## BaTb2PdO5 (space group P4/mbm), (101) surface, 4.3 Å film
DFT-PBEsol results
total magnetic moment per atom: 1.33 μ_B/atom

## InGa2Al4N7 (space group R3m, rhombohedral), V_{N}^× (site 4 of 7), supercell size: 42 atoms
DFT-PBEsol results
net spin magnetization integrated over the cell: 1 μB
maximum local spin moment: 0.037 μB

## silver gallium telluride (space group R3m, rhombohedral), S_{Te} (next to 1 Ag and 3 Ga), on 1 of 14 sublattice sites
DFT-HSE06 results
substitution energy E_sub: 0.27 eV

## BaMnP2S8 (space group P-3), (11-20) surface, 8.7 Å film
r²SCAN+rVV10 results
remark: doubtful: the cell isn't fully relaxed
electron affinity χ: 5.88 eV

## (101) Sr2BiF2 surface (space group I4/mmm, tetragonal), 7.8 Å thick layer
SOGGA results
remark: doubtful: it includes the strain energy of another functional's geometry
surface energy σ: 0.63 J/m^2

## MnPdTe4, (010) film, thickness ≈ 8 Å, indexed as {11-20} in the underlying hexagonal cell, Ni substituted for the outermost Mn
DFT-PBEsol results
mean nearest-neighbor separation: 2.556 Å
out-of-plane distance between the outermost atoms: 5.780 Å
first-neighbor distance from a substitutional site to the film's host atoms: 2.437 Å

## TaNiSi (space group R-3m, rhombohedral)
DFT-HSE06 results
remark: doubtful: it includes the strain energy of another functional's geometry
formation energy per atom: -0.19 eV/atom

## HgIn2PbBr4 (space group C2/m, monoclinic)
MS2 results
remark: doubtful: it includes the strain energy of another functional's geometry
formation energy per atom: -0.66 eV/atom

## (001) Sr3GeO surface (space group Pnma, orthorhombic), 10.6 Å thick layer
DFT-PBEsol results
remark: doubtful: the gap is so narrow that the bands may be crossed or inverted
calculated band gap: 0.04 eV

## (010) FrSeO2F surface (space group P21/m, monoclinic), 9.9 Å thick layer
DFT-HSE06 results
surface energy σ: 0.16 J/m^2

## MgIn2Ga9 (space group P4/mmm, tetragonal), In_{Ga}^× (site 1 of 4), supercell size: 24 atoms
DFT-HSE06 results
mean density of states in a window of roughly ±0.4 eV centred on EF: 0.366 states/eV per atom

## W2SSe2Te (space group P3m1), neutral W vacancy (next to 3 Se and 3 Te), 24-atom cell
r²SCAN+rVV10 results
remark: doubtful: the moment doesn't fit the electron count, so bands are partly filled on this k-mesh
net spin magnetization integrated over the cell: 0.750 μB
maximum local spin moment: 0.117 μB

## Li4Sr3Ge2N6 (space group C2/m, monoclinic), C_{N} (5-fold site), on 1 of 18 sublattice sites
mTASK results
net spin magnetization integrated over the cell: 1 μB
maximum local spin moment: 0.386 μB

## Co2Pt2NiAl (space group C2/m, monoclinic)
DFT-HSE06 results
remark: doubtful: it includes the strain energy of another functional's geometry
formation energy per atom: -0.54 eV/atom

## Ba2AuP (space group R-3m, rhombohedral)
mBEEF results
electron band mass: 0.39 m0

## (100) Mg3MnO4 surface (space group I4/mmm, tetragonal), 10.6 Å thick layer
DFT-PBEsol results
remark: not the ground state
work function Φ: 2.00 eV

## Zr2Co2Au (space group P4/mbm, tetragonal)
DFT (LDA) results
remark: doubtful: it includes the strain energy of another functional's geometry
formation energy per atom: -0.50 eV/atom

## La2Ni3Si2 (space group C2/m), (001) surface, 11.9 Å film
DFT-PBEsol results
mean density of states in a window of roughly ±0.2 eV centred on EF: 0.698 states/eV per atom

## WC-type molybdenum mononitride (space group P-6m2, hexagonal), Mg_{Mo}, on 1 of 27 sublattice sites
MS-B86bl results
mean density of states in a window of roughly ±0.4 eV centred on EF: 0.519 states/eV per atom

## CrTi2MoN4 (space group P3m1, trigonal), W_{Cr}, on 1 of 4 sublattice sites
DFT-r2SCAN results
remark: doubtful: it includes the strain energy of another functional's geometry
substitution energy E_sub: -0.57 eV

## RbGeF2Cl (space group P21/m)
DFT-HSE06 results
mean atomic volume: 25.7 A^3/atom

## AuAg4Al (space group Cmmm, orthorhombic)
DFT-r2SCAN results
mean density of states in a window of roughly ±0.2 eV centred on EF: 0.265 states/eV per atom

## (001) Pd6Au5Al surface (space group Immm, orthorhombic), 18.7 Å thick layer
BEEF-vdW results
remark: doubtful: it includes the strain energy of another functional's geometry
surface energy σ: 1.03 J/m^2

## (001) Tl2HgBr4 surface (space group C2/m, monoclinic), 14.8 Å thick layer
DFT-HSE06 results
mean nearest-neighbor separation: 2.848 Å
separation of the film's two opposite outermost atomic planes: 12.21 Å
shortest interatomic distance: 2.484 Å